gadolinium bismuth oxide GdBiO4 (space group No. 15), 600 K | r²SCAN | median free path (heat carriers): 11 nm | median speed (heat carriers): 2.4 km/s | median lifetime (heat carriers): 3.8 ps